Calculated properties

When sodium niobium selenide (NaNbSe2) (space group P6_3/mmc, #194) is calculated with GW (G0W0@PBE), the calculated smallest direct gap is 1.597 eV.
We ran GLLB-SC on lead cadmium sulfide (Pb2CdS3) (space group P-3m1, #164) and found that its calculated smallest direct gap is 1.610 eV.
We ran HSE on Sr2ZnTe2F2 (space group P-4m2, #115) ((100) plane strained biaxially by +3.6%, remaining dimensions unchanged) and found that its calculated smallest direct gap is 2.197 eV.
We ran HSE on Cs3RbTe2 (space group P-4m2) (+1.5% biaxial strain in the (001) plane) and found that its calculated smallest direct gap is 2.552 eV, its energy relative to the unstrained cell is 1.560 meV/atom and its mean in-plane stress, positive in tension is 0.286 GPa.
We ran GW (G0W0@HSE06) on K2GaH5 (space group P4/mmm) and found that its calculated smallest direct gap is 3.905 eV.
When gallium aluminum antimonide (GaAl5Sb6) (space group C222, #21) is calculated with LDA, the calculated smallest direct gap is 0.942 eV.
When ordered Ge0.75Si0.25 (space group P-4m2, #115) (+3% axial strain along [001] at fixed cross-section) is calculated with HSE, the calculated smallest direct gap is 1.232 eV.
We ran r²SCAN on MgZn5Te6 (space group P3m1) and found that its calculated smallest direct gap is 1.816 eV.
We ran HSE06+D3(BJ) on Tl2Ga2Se3Te (space group R3m) (+1.6% biaxial strain in the (0001) plane) and found that its calculated smallest direct gap is 0.348 eV, its energy relative to the unstrained cell is 3.822 meV/atom and its mean in-plane stress, positive in tension is 1.343 GPa.
We ran HSE on Ga2Se2Te (space group I41md) (-3% uniaxial strain along [001], other dimensions held) and found that its calculated smallest direct gap is 2.792 eV.
When strontium telluride (SrTe2) (space group C2/c, #15) is calculated with M11-L, the calculated smallest direct gap is 0.986 eV.
When CsRbMg3SiAs4 (space group P2, #3) is calculated with HSE, the calculated smallest direct gap is 1.920 eV.